Calculated properties

When an ordered substitutional alloy with Sn occupying 1/8 of the Si sites in Si (Fd-3m, no. 227) (P-43m Si7Sn cell, zero net charge, (111)[11-2] shear deformation with all other strains free to relax) is calculated with r2SCAN meta-GGA, the shortest interatomic distance d(Si–Sn) at the highest stress for pairs that were neighbours before straining is 2.53 Å, the length of the longest original Si–Sn bond at the stress maximum is 2.61 Å, the min. Si-Si distance at max. stress (neighbors defined at zero strain) is 2.34 Å and the length of the longest original Si–Si bond at the stress maximum is 2.44 Å.